[r2SCAN+U] lithium lead uranium chloride LiPbUCl₆ [P-31c]: splitting between the top valence band and the next same-spin band = 0.00 eV, energy separation between the spin-up and spin-down valence-band maxima = 2.48 eV
[r2SCAN+rVV10] cesium rubidium tin iodide Cs₂RbSn₂I₇ [I4/mmm]: 5p orbital population per Sn atom (occupied states) = 1.8, 5p orbital population per I atom (occupied states) = 5.4, mean energy of the filled iodine 5p states measured from the valence band edge = -2.73 eV